{"formula": "Mn2Ti3VP6O24", "sg": "No. 1", "xc": "r2SCAN+U", "second-order elastic constant C24 [GPa]": -5.4, "second-order elastic constant C25 [GPa]": 0.0, "second-order elastic constant C26 [GPa]": -16.8, "second-order elastic constant C34 [GPa]": -7.0, "second-order elastic constant C35 [GPa]": -10.2, "second-order elastic constant C36 [GPa]": -6.7}